Calculated properties

1. Gd2SiBr2 in P-3m1: r²SCAN + SOC orbital moments (spins along a, Gd) 0.011 μB, orbital moments (spins along [0.18 0.36 1], Gd) 0.010 μB
2. FePd5 in P-62m: r²SCAN + SOC orbital moments (spins along c, Fe) 0.065 μB, orbital moments (spins along a, Fe) 0.062 μB
3. CoNiSi in Pnma: r²SCAN + SOC orbital moments (spins along [0 1 −0.05], Co) 0.047 μB
4. Mn2RhPt9 in P4/mmm: r²SCAN + SOC orbital moments (spins along c, Mn) 0.032 μB, orbital moments (spins along c, Rh) 0.000 μB, orbital moments (spins along a, Mn) 0.042 μB, orbital moments (spins along a, Rh) 0.036 μB
5. CrMnV2 in P4/mmm: r²SCAN + SOC orbital moments (spins along c, Cr) -0.006 μB, orbital moments (spins along c, Mn) 0.012 μB, orbital moments (spins along a, Cr) -0.006 μB, orbital moments (spins along a, Mn) 0.011 μB
6. CoCrNi in Imm2: r²SCAN + SOC orbital moments (spins along [1 0 0.44], Cr) -0.001 μB, orbital moments (spins along [1 0 0.44], Co) 0.068 μB, orbital moments (spins along [1 0 0.44], Ni) 0.005 μB, orbital moments (spins along b, Cr) -0.003 μB
7. IrMnRuTi in F-43m: r²SCAN + SOC orbital moments (spins along [110], Ru) 0.001 μB, orbital moments (spins along [110], Ir) 0.018 μB
8. MnIrAl2 in I4/mmm: r²SCAN + SOC orbital moments (spins along c, Mn) 0.069 μB, orbital moments (spins along a, Mn) 0.042 μB
9. BiCl6MnRb in P-31c: r²SCAN + SOC orbital moments (spins along c, Mn) 0.005 μB, orbital moments (spins along [1 −1 0], Mn) 0.006 μB
10. As4Fe3Pt in Pm: r²SCAN + SOC orbital moments (spins along [0.02 0 1], Pt) 0.004 μB
11. AlNiPtRh in I-4m2: r²SCAN + SOC orbital moments (spins along c, Rh) 0.012 μB, orbital moments (spins along c, Al) -0.003 μB, orbital moments (spins along a, Ni) 0.044 μB, orbital moments (spins along a, Rh) 0.030 μB
12. B2Fe13La3 in P6/mmm: r²SCAN + SOC orbital moments (spins along c, B) -0.003 μB, orbital moments (spins along a, B) -0.002 μB